DFT results

compound; case; functional; remark; result
CH3CH2OH(ads) on Ru(0001) (1.9 CH3C5H4/nm² preadsorbed); lateral cell area: 1.59 nm²; r2SCAN+rVV10//rev-vdW-DF2; the same calculation in rev-vdW-DF2 missed its lab check on clean surfaces; adsorbate binding energy (negative = attractive) -0.90 eV
AlMe2(OiPr) adsorbed on hydroxylated wurtzite ZnO(0001), with 5.6 bridging OH per nm²; non-dissociative adsorption, θ = 0.92 nm⁻²; RPBE-D3//r2SCAN+rVV10; "not checked against measurements; the slab has an unscreened polarization field; counts from the monomer, though the vapour can be largely dimers; a bond of the surface opens"; electronic adsorption energy ΔE_ads, exothermic negative -2.78 eV